Simulation summary

Crystal  Symmetry  Method  Result
C14H11N3O2  P-1  r²SCAN+rVV10  n(C 2p) per atom summed over filled states 2.8; VBM-referenced center of mass of the occupied C 2p partial DOS -4.76 eV; n(H 1s) per atom summed over filled states 0.7; VBM-referenced center of mass of the occupied H 1s partial DOS -5.44 eV; n(O 2p) per atom summed over filled states 4.3; VBM-referenced center of mass of the occupied O 2p partial DOS -4.01 eV
tetragonal Mn2Rh5InB2  P4/mbm  DFT-r2SCAN  nearest-neighbour bond length d(Rh–B) 2.12 Å; nearest-neighbour bond length d(Mn–B) 2.67 Å; nearest-neighbour bond length d(Rh–In) 2.67 Å
monoclinic C11H14O4  P21  r²SCAN+rVV10  n-type DOS effective mass 7.6 m_0; electron effective density of states (Nc) at 300 K 5.2e+20 cm⁻³; E_CB2 − E_CB1 0.00 eV; hole effective mass 5.7 m_0; effective hole mass for density of states calculations 5.3 m_0; hole effective density of states (Nv) at 300 K 3.1e+20 cm⁻³
Hf5Ga3S  P63/mcm  DFT-r2SCAN  Hf 5d contribution to N(EF) in states per eV per Hf atom 0.79; Ga 4s contribution to N(EF) in states per eV per Ga atom 0.005; Ga 4p contribution to N(EF) in states per eV per Ga atom 0.18; S 3p contribution to N(EF) in states per eV per S atom 0.089
rhombohedral MnV2Se4S2  R3m  r²SCAN+rVV10  site-resolved magnetic moment (Mn) 3.26 μ_B
monoclinic NaAg5Cl6  C2/m  r²SCAN+SOC  hole-band spin splitting 0.00 meV; k-linear spin-splitting coefficient of the valence band 0.00 eV Å; spin splitting ΔCB 0.00 meV; k-linear conduction-band spin-splitting coefficient 0.00 eV Å
tetragonal Ag9ZnGa2  P4/mmm  DFT-r2SCAN  bulk resistivity times mean free path along the axis where the product is largest 11.7 ×10⁻¹⁶ Ω m²
orthorhombic Ca5Pt2Au2  Cmce  DFT-r2SCAN  E_f -0.87 eV per atom